Simulation summary

[r2SCAN on HSE06 geometries] o-HfO₂ (space group #29), defect pair of hafnium-site scandium and hafnium-site tantalum, charge +1, spin 1/2, about C1 symmetry, nucleus: Sc with 7 O at 2.10 to 2.30 Å, part of the defect, 2.15 Å from the atom with the most spin (remark: transition-metal guests' couplings missed their lab check; the electron may be partly the host's own): Fermi contact hyperfine coupling of ⁴⁵Sc = -17.0 MHz, anisotropic hyperfine constant b of ⁴⁵Sc (A∥ = a + 2b) = -0.35 MHz